| Crystal | Symmetry | Case | Functional | Remark | Ir local moment for q = 0 (PAW sphere) [Bohr magnetons] |
|---|---|---|---|---|---|
| wurtzite CdS | #186 | iridium incorporated on the cadmium sublattice | r2SCAN+rVV10 | the spin is unsure | 1.78 |